{"compound": "gaseous PMe2(NiPr2)⁺", "system": "doublet, cation of: (diisopropylamino)dimethylphosphine", "method": "ωB97X-D3(BJ)", "net Hirshfeld charge on the P atom [e]": 0.39, "charge per CH3 ligand (Hirshfeld) [e]": 0.12, "Hirshfeld charge on the diisopropylamide ligand [e]": 0.37, "Hirshfeld spin population ρ_spin(P)": 0.48, "Hirshfeld spin population on each methyl ligand": 0.07, "diisopropylamido-ligand Hirshfeld spin": 0.36}
{"compound": "gaseous PCl2(NiPr2)", "system": "name: dichloro(diisopropylamino)phosphine", "method": "ωB97X-D3(BJ)", "net Hirshfeld charge on the P atom [e]": 0.22, "Hirshfeld charge on each Cl atom [e]": -0.13, "Hirshfeld charge on the diisopropylamide ligand [e]": 0.03}